First-principles data

When the etch step (*O)2SiF2 + F(g) → (*O)SiF3 + *O• (F• breaking the Si-O back bond, from the Si side) on a-SiO₂ with an areal fluorine density of 4.1×10¹⁴ cm⁻² (site with one Si atom initially bonded to two F (1.56, 1.58 Å) and two O (1.60, 1.61 Å), 1.45 nm² surface cell) is calculated with RPBE//r2SCAN+rVV10 (remark: not checked against measurements; one patch of a glass that a learned potential made; one site of one small amorphous model; the surface is metastable, as it has a lower form), the E_ads before reaction (negative = bound) is -0.03 eV and the reaction energy relative to the separated reactants is -0.81 eV. We ran RPBE//r2SCAN+rVV10 on the etch step (*Si)SnF3 + HF(g) → *SiH + SnF4(g) (HF breaking the last Sn-Si back bond; once the site has reacted with 2 F2; Sn in place of the reacting Si atom) on (2×1) Si(100) with one fluorine atom chemisorbed on each atom of the surface dimers (supercell cross-section 1.18 nm²) (remark: not checked against measurements) and found that its adsorption energy E_ads before reaction (negative = exothermic) is 0.00 eV.